formula & space group & system & theory & result \\
\hline
Hf3PtSe8 & P1 & -3% biaxial strain parallel to (001) & rev-vdW-DF2 & strain energy per atom 12.47 meV/atom; average in-plane stress (tensile positive) -2.892 GPa \\
O1-NiO2 & P-3m1 & -1.6% uniaxial strain along [1-100] & r2SCAN+rVV10 & strain energy per atom 2.857 meV/atom; stress along the uniaxial loading direction (positive for tension) -5.712 GPa \\
Sn4Ge2Se3Te3 & P2/m & -0.5% biaxial strain parallel to (001) & PET-MAD-S 1.6 (machine-learned potential) & strain energy per atom 0.275 meV/atom; average in-plane stress (tensile positive) -0.324 GPa \\
moncheite (PtTe2) & - & +1% biaxial strain parallel to (0001) & PET-OMat-S (machine-learned potential) & strain energy per atom 2.230 meV/atom; average in-plane stress (tensile positive) 1.373 GPa \\
ordered Ga0.5Al1.5NP & P3m1 & +0.75% biaxial strain parallel to (11-20) & DFT-PBEsol & strain energy per atom 1.240 meV/atom; average in-plane stress (tensile positive) 1.780 GPa \\
Sb8S9 & R-3m & -1.6% strain applied along the [1-100] axis & SevenNet-l3i5+D3(BJ) (machine-learned potential) & strain energy per atom 0.765 meV/atom; stress along the uniaxial loading direction (positive for tension) -0.620 GPa \\
HfSn2S6 & - & freestanding sheet, biaxially strained in plane by +4.8% & DFT (r2SCAN) & strain energy per atom 47.67 meV/atom; average in-plane stress σ2D (+ tensile, − compressive) 3.739 N/m \\
W4Mo3 & I4/mmm & -1% uniaxial strain along [110] & DFT (r2SCAN) & strain energy per atom 1.876 meV/atom; stress along the uniaxial loading direction (positive for tension) -3.720 GPa \\
In2AlP2As & P3m1 & ε_biax = +1.6% in the (0001) plane, all other strains zero & PET-OMAD-S (machine-learned potential) & strain energy per atom 5.918 meV/atom; average in-plane stress (tensile positive) 2.338 GPa \\
Al7PSb6 & I-4m2 & +1% strain applied along the [100] axis & DFT (r2SCAN) & strain energy per atom 0.798 meV/atom; stress along the uniaxial loading direction (positive for tension) 0.897 GPa \\
TiPt2Al5 & I4/mmm & +2.4% strain applied along the [100] axis & EAM (force field) & strain energy per atom 2.396 meV/atom; stress along the uniaxial loading direction (positive for tension) 2.024 GPa \\
Cs2AuBi & Cmcm & +1.5% biaxial strain parallel to (100) & MACE-MPA-0 (machine-learned potential) & strain energy per atom 1.646 meV/atom; average in-plane stress (tensile positive) 0.368 GPa \\